| crystal | symmetry | system | theory | remark | result |
|---|---|---|---|---|---|
| Ti2TaMo6 | C2/m | (010)-oriented surface, 13.2 Å thick film | rMS-RPBEl | - | work function φ 4.56 eV |
| Mg3Cd2Zn3O8 | Pm | neutral vacant Cd site (site 2 of 2), 32-site supercell | DFT-HSE06 | doubtful | computed largest gap near EF 1.254 eV |
| Ca4Ir4SO13 | C2 | far configuration | mBEEF | - | average DOS within approximately ±0.4 eV of the Fermi level 0.672 states/eV per atom |
| Y2PdGa | Fm-3m | (110)-oriented surface, 12.4 Å thick film | DFT-r2SCAN | - | average DOS within approximately ±0.2 eV of the Fermi level 0.721 states/eV per atom |
| HfCo2Ni2Ga3 | P-4m2 | - | DFT-r2SCAN | - | density 10.23 g/cm^3; average nearest-neighbor distance 2.511 Å; avg. distance from Co to its 14 NNs 2.711 Å; avg. distance from Ni to its 14 NNs 2.711 Å |
| Mn3Co7 | P4/mmm | (101)-oriented surface, 4.8 Å thick film | DFT-HSE06 | not the ground state; doubtful | magnetic moment per atom 2.55 μ_B/atom |
| FePtCu2 | I-4m2 | (100) surface, 3.7 Å film | DFT-PBEsol | - | surface formation energy 2.11 J m-2 |
| K3NaAu2As2 | Pm | - | AM05 | doubtful: it includes the strain energy of another functional's geometry | E_form -0.47 eV per atom |
| BaSi4O9 | P-6c2 | Br substituting for O (2-fold site), 1 in 18 | DFT-PBEsol | doubtful: the cell isn't fully relaxed | energy of substitution 6.92 eV |
| ScBi4SbTe9 | Cm | sheet, thickness of 2 layers | rVV10 | doubtful | ionization potential 5.51 eV |
| Ca3Y | P4/nmm | (001)-oriented surface, 21.5 Å thick film | WC | - | average DOS within approximately ±0.2 eV of the Fermi level 1.308 states/eV per atom |
| Cd2HgO3 | Imm2 | (010) surface, 16.2 Å film | HLE17 | - | conduction band minimum below the vacuum level 6.34 eV |
| CdHg3Te4 | I-42m | neutral Hg vacancy (site 1 of 2), 32-atom cell, from the pure elements | DFT-PBEsol | doubtful | formation enthalpy 1.47 eV |
| AgNCS | P21/m | - | rev-vdW-DF2 | - | electron effective mass m* 0.58 m_0 |
| Mg3SnSSe3 | Cm | - | optB86b-vdW | - | absorption edge at α = 10 μm⁻¹ 2.134 eV; reflectance R at λ = 589 nm 38.65 %; real part of the complex refractive index at 589 nm 4.251; extinction coefficient k at 589 nm 0.382; real part of the complex refractive index at 193 nm 2.013; extinction coefficient k at 193 nm 1.983 |
| Li4Sr3Ge2N6 | C2/m | P atom occupying a N lattice site (5-fold site), 1/18 substitution | DFT-HSE06 | - | unit-cell parameter a 6.223 Å; cell parameter along the b axis 10.06 Å; c-axis length 6.343 Å; average bond length at the dopant site (2 nearest neighbors) 2.348 Å; volumetric strain based on volume per atom 3.127 % |